Pb, (001) film, t ≈ 7 Å, outermost Pb atoms replaced with Ge by revPBE (remark: doubtful) → N(E) within ~0.2 eV of EF 0.439 states/eV per atom
Au, (001) film, t ≈ 10 Å, outermost Au atoms replaced with Fe by PBE → N(E) within ~0.2 eV of EF 1.147 states/eV per atom, spin polarisation in the vicinity of the Fermi level -72.68 %, maximum local spin moment 3.010 μ_B
tetragonal MnFeNi intermetallic (space group I4mm), (1 1 0)-oriented surface, 3.5 Å thin film by PBE (remark: not the ground state) → N(E) within ~0.2 eV of EF 1.056 states/eV per atom, spin polarisation in the vicinity of the Fermi level -54.19 %, maximum local spin moment 3.603 μ_B
trigonal Au3Mg2 intermetallic (space group P-3m1), (0001)-oriented surface, 16.8 Å thin film by LDA (remark: doubtful) → N(E) within ~0.2 eV of EF 0.348 states/eV per atom
orthorhombic tungsten molybdenum oxide (WMoO5) (space group Amm2) by PBEsol → N(E) within ~0.2 eV of EF 0.309 states/eV per atom
AgAl3 intermetallic, (100) film, parent-cubic {111} orientation, thickness of about 10 Å, with replacement of the outermost aluminum by indium by LDA (remark: doubtful) → N(E) within ~0.2 eV of EF 0.414 states/eV per atom
trigonal AgIn intermetallic (space group P3m1), (11-20)-oriented surface, 6.2 Å thin film by PBEsol (remark: doubtful) → N(E) within ~0.2 eV of EF 0.287 states/eV per atom
orthorhombic TiNiSi, (0 1 0)-oriented surface, 3.7 Å thin film by PW91 → N(E) within ~0.2 eV of EF 0.863 states/eV per atom
Ca2CuO3 (space group Immm), (001) surface, 6.0 Å film by r2SCAN+D3(BJ) (remark: doubtful) → N(E) within ~0.2 eV of EF 0.107 states/eV per atom
SrPtIn2 (space group Cmcm), (001) surface, 3.9 Å film by WC (remark: doubtful) → N(E) within ~0.2 eV of EF 1.147 states/eV per atom
tetragonal titanium chromium nitride (TiCrN2) (space group P4/mmm), (1 1 0)-oriented surface, 6.2 Å thin film by PBEsol → N(E) within ~0.2 eV of EF 0.508 states/eV per atom, spin polarisation in the vicinity of the Fermi level 42.60 %, maximum local spin moment 2.350 μ_B
ordered Hf0.5Zr0.5Si, (100) film, film thickness ~11 Å, plane indexed on the ordered lattice, Nb replacing the outermost Zr atoms by PBEsol → N(E) within ~0.2 eV of EF 0.484 states/eV per atom
tantalum carbide (TaC), (110) film, roughly 8 angstroms thick by r2SCAN → N(E) within ~0.2 eV of EF 0.267 states/eV per atom
hcp Ru (space group P63/mmc), (10-10) surface, 7.0 Å film by LDA (VWN) → N(E) within ~0.2 eV of EF 1.415 states/eV per atom
orthorhombic PtSi (space group Pnma), (0 0 1)-oriented surface, 11.9 Å thin film by RPBE → N(E) within ~0.2 eV of EF 0.291 states/eV per atom
rhombohedral TaRu intermetallic (space group R-3m) by LDA → N(E) within ~0.2 eV of EF 1.190 states/eV per atom, average electron speed at the Fermi level 4.346 10⁵ m/s
orthorhombic cobalt nickel boride (CoNiB2) (space group Amm2), (0 1 0)-oriented surface, 4.4 Å thin film by LDA → N(E) within ~0.2 eV of EF 0.692 states/eV per atom
WTiO4 (space group Pmma), (100) surface, 3.9 Å film by r2SCAN → N(E) within ~0.2 eV of EF 0.152 states/eV per atom
Pd2Au3 intermetallic, (100) film, parent-cubic {211} orientation, thickness of about 8 Å, with replacement of the outermost palladium by silver by PBE → N(E) within ~0.2 eV of EF 0.371 states/eV per atom
α′-Ag3In (space group Pm-3m) by PBE → N(E) within ~0.2 eV of EF 0.289 states/eV per atom, average electron speed at the Fermi level 12.67 10⁵ m/s
SnBi intermetallic, (100) film, roughly 9 angstroms thick by r2SCAN (remark: doubtful) → N(E) within ~0.2 eV of EF 0.457 states/eV per atom
ScVGe4 (space group F222), (110) surface, 6.6 Å film by PBE → N(E) within ~0.2 eV of EF 0.602 states/eV per atom
Sb, (0001) film, t ≈ 15 Å, outermost Sb atoms replaced with Sn by PBEsol (remark: doubtful) → N(E) within ~0.2 eV of EF 0.637 states/eV per atom
tetragonal ordered W0.25Mo0.75 (space group P4/mmm) by PBEsol → N(E) within ~0.2 eV of EF 0.554 states/eV per atom
tetragonal titanium niobium carbide (TiNbC2) (space group P4/mmm) by r2SCAN → N(E) within ~0.2 eV of EF 0.305 states/eV per atom, average electron speed at the Fermi level 6.600 10⁵ m/s
monoclinic GeSSe (space group P2/m), sheet, layer number N = 1 by LDA → N(E) within ~0.2 eV of EF 0.163 states/eV per atom
ordered In0.25Al0.75, (0001) film, t ≈ 8 Å, outermost In atoms replaced with Cd by PBE (remark: doubtful) → N(E) within ~0.2 eV of EF 0.565 states/eV per atom
hexagonal ordered Ta0.5Nb0.5N (space group P-6m2), (11-20)-oriented surface, 7.3 Å thin film by PBEsol → N(E) within ~0.2 eV of EF 0.530 states/eV per atom
orthorhombic W2CoNi intermetallic (space group Pmmm) by AM05 → N(E) within ~0.2 eV of EF 0.681 states/eV per atom, average electron speed at the Fermi level 3.875 10⁵ m/s
RuCo (space group R-3m) by PBEsol (remark: not the ground state) → N(E) within ~0.2 eV of EF 1.379 states/eV per atom, average electron speed at the Fermi level 4.057 10⁵ m/s, spin polarisation in the vicinity of the Fermi level -7.78 %, maximum local spin moment 0.917 μ_B
orthorhombic PdPtGeSi (space group Pmn2_1), (1 0 0)-oriented surface, 3.6 Å thin film by PBEsol → N(E) within ~0.2 eV of EF 0.581 states/eV per atom
Hf2CH (space group R-3m) by PBE → N(E) within ~0.2 eV of EF 0.504 states/eV per atom, average electron speed at the Fermi level 4.247 10⁵ m/s